Simulation summary

compound, space group, case, functional, result
Co₃Al₂B₂, "Cmmm, #65", -, PBEsol+DMFT, maximum dynamically screened moment of a d shell in the paramagnetic state 0.191 μB; highest instantaneous on-site magnetic moment of the d electrons 1.380 μB; QP mass enhancement 1.346
Co2Al5, R-3m, -, PBEsol+DMFT, maximum dynamically screened moment of a d shell in the paramagnetic state 0.324 μB; highest instantaneous on-site magnetic moment of the d electrons 1.388 μB; QP mass enhancement 1.572
CoPd8, I4/mmm, -, PBEsol+DMFT, maximum dynamically screened moment of a d shell in the paramagnetic state 1.946 μB; highest instantaneous on-site magnetic moment of the d electrons 2.030 μB
Co4NiCu3, R-3m, -, PBEsol+DMFT, maximum dynamically screened moment of a d shell in the paramagnetic state 0.993 μB; highest instantaneous on-site magnetic moment of the d electrons 1.652 μB
Ca3Cu2Mn2As4, P-3m1, "neutral As vacancy (4-fold site), 33-atom cell", PBEsol+DMFT, maximum dynamically screened moment of a d shell in the paramagnetic state 3.963 μB; highest instantaneous on-site magnetic moment of the d electrons 4.045 μB
Nb₃S₄, "P6₃/m, #176", "Fe dopant on a Nb site (Fe_Nb), doped with 16.7% iron", PBEsol+DMFT, maximum dynamically screened moment of a d shell in the paramagnetic state 2.568 μB; highest instantaneous on-site magnetic moment of the d electrons 2.795 μB
Hf₃V₂S₁₀, "C2/m, #12", "nanosheet, N = 2 layers", PBEsol+DMFT, maximum dynamically screened moment of a d shell in the paramagnetic state 0.894 μB; highest instantaneous on-site magnetic moment of the d electrons 1.898 μB; QP mass enhancement 1.681
CrP(100) surface, "I4₁md, #109", film 9.0 angstroms in thickness, PBEsol+DMFT, maximum dynamically screened moment of a d shell in the paramagnetic state 3.669 μB; highest instantaneous on-site magnetic moment of the d electrons 3.870 μB